formula & space group & system & theory & remark & V/N [Å³/atom] \\
\hline
Sr2ZnSe2F2 & P-4m2 & - & WC & - & 20.2 \\
W6IrNi & Pm-3 & - & DFT (LDA) & - & 14.7 \\
ZrNb2ReS8 & P3m1 & -1.6% biaxial strain in the (0001) plane & HSE06+D3(BJ) & doubtful & 18.1 \\
Ba2P & I4/mmm & - & PET-MAD-S 1.6 (machine-learned potential) & - & 35.3 \\